Task: estimate the r2SCAN result for a (100)-oriented CaCo2BP surface [I4mm] (slab thickness = 5.4 Å).
Answer: DOS within ~0.2 eV of EF 0.552 states/eV per atom

Q: What does HSE06 give for a (100)-oriented HfNb2Sn surface [P21/m] (slab thickness = 12.7 Å)?
A: The calculated energy gap is 0.00 eV.